First-principles data

When the MgPtNiAl (110) surface (F-43m) (17.0 Å film) is calculated with DFT-LDA, the work function Φ is 4.60 eV.
When TaCrGe (P-62m) is calculated with r²SCAN, the DOS near E_F (about ±0.2 eV) is 0.562 states/eV per atom, the G_VRH is 110.1 GPa, the Hill-averaged Young's modulus is 283.9 GPa, the elastic stiffness constant C11 is 352.8 GPa, the elastic stiffness constant C12 is 162.2 GPa and the elastic stiffness constant C13 is 169.7 GPa.
When Ba4GeTeIBr (P2/m) is calculated with GGA-PBEsol, the atomic volume is 40.4 Å^3/atom.
When Bi substituting for Ca in CaSnO3 (Pnma) (1 in 8) is calculated with r²SCAN+D3(BJ)-ATM, the substitution energy E_sub is 6.48 eV.
We ran HISS on a neutral sulfur self-interstitial (S_i) in Rb2Zn2OS2 (C2/m) (28-atom cell) and found that its calculated maximum gap around the Fermi energy is 3.090 eV and its calculated energy separation between the highest filled and lowest empty states is 3.090 eV.
When a 2D form of At2Br (C2) (3 layers) is calculated with HSE06+D3(BJ), the ionization potential is 6.54 eV.
When RhPd4Ni4 (I4/mmm) is calculated with optPBE-vdW, the magnetization M is 0.58 μB/atom.
We ran HSE on K3H2GeNO3 (P-1) and found that its a-axis lattice constant is 6.412 Å, its cell length b is 6.727 Å and its unit-cell parameter c is 7.219 Å.
We ran HSE06+D3 on a sheet of Ti2PdS6 (P-1) (3 layers) and found that its CBM depth below vacuum is 5.14 eV.
We ran WC on Tl2ZrCl4Br2 (C2/m) and found that its effective mass of electrons is 1.63 m_e.
We ran GGA-PBEsol on a (11-20) surface slab of YTlGeBr6 (about 14 Å thick (on the ordered crystal's own axes), with I for the outermost Br) and found that its average distance from each atom to its closest neighbor is 2.763 Å, its height difference Δz between the highest and lowest atoms is 13.95 Å and its nearest-neighbor distance between a substituted site and the rest of the film is 2.704 Å.
When a neutral silicon vacancy (VSi) (site 3 of 5) in GeSi2 (P-4m2) (48-atom cell, Si-rich) is calculated with HSE (remark: doubtful: it includes the strain energy of another functional's geometry), the defect formation energy is 3.54 eV.
When Na5LiO6 (R32) is calculated with HSE, the atomic volume is 12.2 Å^3/atom.
When Cd2Al8As7PS2 (Pm) is calculated with PBEsol+D3(BJ) (remark: doubtful: it includes the strain energy of another functional's geometry), the enthalpy of formation is -0.44 eV/atom.
When RePt3Fe4 (Fmm2) is calculated with PET-OMat-S (machine-learned potential) (remark: not the ground state), the polycrystalline transverse sound velocity is 2.646 km s⁻¹ and the θ_D from the mean sound velocity is 377.8 K.
When La2ScGe2 (P4/mbm) is calculated with r²SCAN, the calculated E_g is 0.00 eV.
We ran r²SCAN+rVV10 on the Y3Pt (001) surface (Pnma) (9.7 Å film) and found that its work function Φ is 3.45 eV.
We ran r²SCAN on neutral antisite vanadium on the iridium sublattice in V7Ir (I4/mmm) (32-atom cell) and found that its mean outward displacement of first-shell atoms from the defect site is -0.016 Å and its greatest distance moved by any host atom is 0.025 Å.
When a substitutional gold impurity at the palladium site (AuPd) in PdPtNi2Ge2 (P4mm) (1 in 4) is calculated with r²SCAN+SOC, the substitution energy E_sub is 1.46 eV.
We ran r²SCAN+D4 on FrLiPo (P4/nmm) and found that its calculated maximum gap around the Fermi energy is 1.729 eV and its calculated energy separation between the highest filled and lowest empty states is 1.729 eV.
When the Ba2AgSbO6 (100) surface (I4/m) (11.2 Å film) is calculated with HSE03, the calculated E_g^dir is 1.361 eV.
We ran HSE06+D3 on As4SeS3Br4 (Cm) and found that its average distance d_avg from S to the 3 nearest atoms is 2.487 Å and its average distance d_avg from Se to the 3 nearest atoms is 2.575 Å.
We ran r²SCAN on a neutral Zr vacancy in ZrIrIn5 (P4/mmm) (28-atom cell, from the pure elements) and found that its defect formation energy is 0.38 eV.
We ran GGA-PBEsol on the Hf6SnC (11-20) surface (R-3) (4.2 Å film) and found that its γ_surf is 2.04 J/m^2.